Computed values

crystal  case  method  remark  dispersion (1 s.d.) of gallium 2p core-level shifts among the 52 such sites occupied by gallium [eV]
amorphous Ga-Zn oxide (Ga:Zn = 5:1)  metal with a share of the trapped electrons at an O vacancy holding one H (charge -1; with two electrons trapped on metals)  LAK ΔSCF on r²SCAN geometries  not checked against measurements; a learned potential made the glass; some sites include a lasting rearrangement of the glass  0.24